First-principles data

SiH2Cl2 adsorbed on the Si-terminated NbSi2(10-12) surface precovered with 13.7 Si atoms/nm², simulation cell of 1.53 nm² in the surface plane
functional: rev-vdW-DF2
remark: this method missed its lab check on clean surfaces; the layer has a lower arrangement that the search missed
adsorbate binding energy (negative = attractive): -0.44 eV

RhCl(CO)2 adsorbed on Si-terminated MnP-type RhSi(011) (axes b < a < c) precovered with 20.2 Rh per nm², 1.58 nm² cell
functional: r²SCAN+rVV10//rev-vdW-DF2
remark: the same calculation in rev-vdW-DF2 missed its lab check on clean surfaces; the surface itself rearranges; an adsorbed state may be short-lived; it may split as it lands
adsorbate binding energy (negative = attractive): -5.37 eV

NO adsorbed on Mo(110) precovered with 2.9 (CH3)3CN per nm², 1.75 nm² cell
functional: r²SCAN+rVV10//rev-vdW-DF2
remark: the same calculation in rev-vdW-DF2 missed its lab check on clean surfaces
adsorbate binding energy (negative = attractive): -3.95 eV

methanol on clean Ni(100), molecular adsorbate, areal density 1.04 nm⁻²
functional: vdW-DF2
remark: the same calculation in r2SCAN+rVV10 missed its lab check
electronic adsorption energy ΔE_ads, exothermic negative: -0.47 eV

MoOCl4 adsorbed on the clean, buckled-dimer Ge(100)-p(2×2) surface, molecular adsorbate, areal density 0.78 nm⁻²
functional: RPA@PBEsol//r²SCAN+rVV10
remark: not checked against measurements; at best metastable, as a reacted form is lower in r2SCAN+rVV10
electronic adsorption energy ΔE_ads, exothermic negative: -2.81 eV

Al(N(CH3)2)3 adsorbed on Al-terminated RuAl(100) precovered with 1.9 acac per nm², 1.61 nm² cell, acac: acetylacetonate
functional: optB88-vdW//rev-vdW-DF2
remark: the same calculation in rev-vdW-DF2 missed its lab check on clean surfaces
adsorbate binding energy (negative = attractive): -3.15 eV
adsorption energy difference from the bare surface (positive if weaker): -0.09 eV

acetylacetone (enol) adsorbed on hydroxylated monoclinic ZrO2(-111), with 2.3 terminal OH, 2.3 bridging OH and 2.3 H2O per nm², coverage 0.75 per nm², intact
functional: rev-vdW-DF2//r²SCAN+rVV10
remark: not checked against measurements; at best metastable, as a reacted form is lower in r2SCAN+rVV10
electronic adsorption energy ΔE_ads, exothermic negative: -1.03 eV

SiH2(NHtBu)2 adsorbed on GaN(0001), with NH2 on three in four of the top Ga atoms and NH3 on the rest, molecular adsorbate, areal density 0.95 nm⁻²
functional: ωB97M-V//r²SCAN+rVV10
remark: not checked against measurements; the slab has an unscreened polarization field
electronic adsorption energy ΔE_ads, exothermic negative: -0.86 eV

SiCl4 on the Si-terminated (110) surface of Mo3Si precovered with 17.7 Mo/nm², simulation cell of 1.35 nm² in the surface plane
functional: r²SCAN+rVV10//rev-vdW-DF2
remark: the same calculation in rev-vdW-DF2 missed its lab check on clean surfaces; an adsorbed state may be short-lived; it may split as it lands
adsorbate binding energy (negative = attractive): -0.89 eV

SiH(NMe2)3 adsorbed on hydroxylated bixbyite In2O3(111), with 3.4 bridging OH per nm², molecular adsorbate, areal density 0.56 nm⁻²
functional: RPBE-D3//r²SCAN+rVV10
remark: not checked against measurements; at best metastable, as a reacted form is lower in r2SCAN+rVV10
electronic adsorption energy ΔE_ads, exothermic negative: -1.20 eV

Al(CH3)3 adsorbed on Rh(211) precovered with 1.7 hfac per nm², 1.78 nm² cell, hfac: hexafluoroacetylacetonate
functional: r²SCAN+rVV10//rev-vdW-DF2
remark: the same calculation in rev-vdW-DF2 missed its lab check on clean surfaces; the layer rearranges into a higher form than its reference, and a lower one may exist; an adsorbed state may be short-lived; it may split as it lands; the layer has a lower arrangement that the search missed; the search may have missed a lower arrangement of the layer; the slab's lower magnetic state isn't used
adsorbate binding energy (negative = attractive): -3.02 eV

Al(iPr-amd)Cl2 adsorbed on Al/Cu-terminated η2-CuAl(001) (axes b < c < a), iPr-amd: N,N'-diisopropylacetamidinate
functional: rev-vdW-DF2
remark: this method missed its lab check
adsorbate binding energy (negative = attractive): -1.69 eV
ΔEf (vs. Al(s), CH4(g), NH3(g), HCl(g), H2(g)): 1.33 eV

N2H4 adsorbed on Ru(0001) precovered with 1.3 cod per nm², 1.59 nm² cell, cod: 1,5-cyclooctadiene
functional: rev-vdW-DF2
remark: this method missed its lab check on clean surfaces
adsorbate binding energy (negative = attractive): -1.33 eV

ScCl3 adsorbed on Al/Sc-terminated Al3Sc(111) precovered with 8.6 CH3 per nm², 1.16 nm² cell
functional: rev-vdW-DF2
remark: this method missed its lab check on clean surfaces; the layer rearranges into a higher form than its reference, and a lower one may exist
adsorbate binding energy (negative = attractive): -1.41 eV

CH3CHCH2 adsorbed on Al/Co-terminated CoAl(110) precovered with 6.6 AlCl per nm², 0.91 nm² cell
functional: optB88-vdW//rev-vdW-DF2
remark: the same calculation in rev-vdW-DF2 missed its lab check on clean surfaces
adsorbate binding energy (negative = attractive): -0.37 eV
adsorption energy difference from the bare surface (positive if weaker): 0.88 eV

Rh(CH2CHCH2)(CO)2 adsorbate on the RhAl(110) slab with mixed Al–Rh termination and a pre-existing adlayer of 5.9 CH3 units per nm², simulation cell of 1.01 nm² in the surface plane
functional: rev-vdW-DF2
remark: this method missed its lab check on clean surfaces
adsorbate binding energy (negative = attractive): -2.17 eV
adsorption energy difference from the bare surface (positive if weaker): 0.79 eV

cyclo[CH2CH2CH2CH2CH2] adsorbed on Ir(100)
functional: r²SCAN+rVV10//rev-vdW-DF2
remark: the same calculation in rev-vdW-DF2 missed its lab check
adsorbate binding energy (negative = attractive): -0.86 eV
ΔEf [CH4(g)/H2(g) reference]: 3.07 eV

IrF6 on Al/Ir-terminated IrAl(110) with 15.6 preadsorbed Ir atoms per nm², simulation cell of 1.02 nm² in the surface plane
functional: r²SCAN+rVV10//rev-vdW-DF2
remark: the same calculation in rev-vdW-DF2 missed its lab check on clean surfaces
adsorbate binding energy (negative = attractive): -2.81 eV

cyclo[C(CH2CH3)CH2CH2CH2CH] adsorbed on Co/Si-terminated CoSi2(110)
functional: optB88-vdW//rev-vdW-DF2
remark: the same calculation in rev-vdW-DF2 missed its lab check
adsorbate binding energy (negative = attractive): -1.31 eV
ΔEf [CH4(g)/H2(g) reference]: 4.57 eV

SiH3Cl adsorbate on the CoSi(100) slab with mixed Co–Si termination and a pre-existing adlayer of 4.3 PF3 units per nm², simulation cell of 1.17 nm² in the surface plane
functional: RPBE//rev-vdW-DF2
remark: the same calculation in rev-vdW-DF2 missed its lab check on clean surfaces; it may split as it lands
adsorbate binding energy (negative = attractive): 0.00 eV
adsorption energy difference from the bare surface (positive if weaker): 0.74 eV

SiH(NMe2)3 adsorbed on bare TiN(111), ending in Ti, coverage 1.08 per nm², intact
functional: r²SCAN+rVV10
remark: this method missed its lab check; the slab's magnetism is unchecked; the slab's magnetism is probably much exaggerated; at best metastable, as a reacted form is lower in r2SCAN+rVV10
electronic adsorption energy ΔE_ads, exothermic negative: -1.99 eV

Ta(NMe2)5 adsorbed on α-cristobalite SiO2(101) with 4.9 F per nm², molecular adsorbate, areal density 0.61 nm⁻²
functional: rev-vdW-DF2//r²SCAN+rVV10
remark: not checked against measurements
electronic adsorption energy ΔE_ads, exothermic negative: -0.54 eV

Al(N(CH3)2)2F/Ni2Al3(10-11) (Al-terminated)
functional: r²SCAN+rVV10//rev-vdW-DF2
remark: the same calculation in rev-vdW-DF2 missed its lab check
adsorbate binding energy (negative = attractive): -3.56 eV
ΔEf (vs. Al(s), CH4(g), NH3(g), HF(g), H2(g)): -1.12 eV

SiH3(NMe2) adsorbed on fluorinated bixbyite Y2O3(111), with 9.3 F per nm², molecular adsorbate, areal density 0.52 nm⁻²
functional: rev-vdW-DF2//r²SCAN+rVV10
remark: not checked against measurements; one of several forms of this termination
electronic adsorption energy ΔE_ads, exothermic negative: -0.81 eV

NH2 adsorbate on the W-terminated face of bare WC(0001), molecular adsorbate, areal density 1.14 nm⁻²
functional: RPBE
remark: the same calculation in r2SCAN+rVV10 missed its lab check; at best metastable, as a reacted form is lower in r2SCAN+rVV10
electronic adsorption energy ΔE_ads, exothermic negative: -3.23 eV

hexafluoroacetylacetone (enol) adsorbed on hydroxylated monoclinic HfO2(001), with 7.6 bridging OH per nm², molecular adsorbate, areal density 0.95 nm⁻²
functional: RPBE-D3//r²SCAN+rVV10
remark: not checked against measurements; at best metastable, as a reacted form is lower in r2SCAN+rVV10
electronic adsorption energy ΔE_ads, exothermic negative: -0.13 eV

Ni(CO)4 on CH3-precovered (5.7 nm⁻²) Ni-terminated δ-Ni2Si(100), b<a<c, simulation cell of 1.05 nm² in the surface plane
functional: optB88-vdW//rev-vdW-DF2
remark: the same calculation in rev-vdW-DF2 missed its lab check on clean surfaces; the layer rearranges into a higher form than its reference, and a lower one may exist; it may split as it lands
adsorbate binding energy (negative = attractive): -1.55 eV

SiH4 on the Si-terminated tetragonal MoSi2(112) surface at an initial Br coverage of 6.5 atoms/nm², simulation cell of 1.24 nm² in the surface plane
functional: r²SCAN+rVV10//rev-vdW-DF2
remark: the same calculation in rev-vdW-DF2 missed its lab check on clean surfaces; the surface itself rearranges; the layer has a lower arrangement that the search missed
adsorbate binding energy (negative = attractive): -0.25 eV
adsorption energy difference from the bare surface (positive if weaker): -0.03 eV

PH3 adsorbed on Cu(100) with 0.5 ML Cl in fourfold hollow sites, c(2×2), molecular adsorbate, areal density 0.99 nm⁻²
functional: rev-vdW-DF2
remark: not checked against measurements
electronic adsorption energy ΔE_ads, exothermic negative: -0.17 eV

adsorbed SiBr4 on Si(111):H with every surface Si site bearing one H, molecular adsorbate, areal density 0.87 nm⁻²
functional: r²SCAN+rVV10
remark: not checked against measurements
electronic adsorption energy ΔE_ads, exothermic negative: -0.32 eV

Si2Cl6 adsorbed on Si-terminated TaSi2(10-12) precovered with 15.7 F per nm², 1.53 nm² cell
functional: rev-vdW-DF2
remark: this method missed its lab check on clean surfaces; the surface itself rearranges; the layer rearranges into a lower form than its reference; the layer has a lower arrangement that the search missed; the search may have missed a lower arrangement of the layer; may include a further rebuilding of the surface
adsorbate binding energy (negative = attractive): -0.41 eV
adsorption energy difference from the bare surface (positive if weaker): 0.12 eV

pyridine adsorbed on amorphous Si3N4 with 4.3 F and 4.3 NH per nm², coverage 0.86 per nm², intact
functional: r²SCAN+rVV10
remark: not checked against measurements; one small patch, and a learned potential made the glass; the surface is metastable, as it has a lower form
electronic adsorption energy ΔE_ads, exothermic negative: -0.97 eV